Computed values

Within WC, ReRh2 [Cmcm, No. 63] (biaxial ε∥ = -2%, (010) plane) is found to have a density of states within about 0.2 eV of the Fermi level of 0.613 states/eV per atom.

Zr4Al5B3 [P-6m2, No. 187] was studied in TM (remark: doubtful: the cell and its end members may not have kept one structure), where its energy of mixing from ZrB2 and ZrAl2 in the P6/mmm structure equals 289.4 meV/atom.

AgPdGa [P-6m2, No. 187] (fixed MgPdGa cell) was studied in HSE06 hybrid DFT, where its lowest optical phonon at the zone centre (negative if imaginary) equals 13.74 cm⁻¹.

Within TPSS, V2WMoSi4 [Pmm2] is found to have a density of states within about 0.2 eV of the Fermi level of 0.679 states/eV per atom.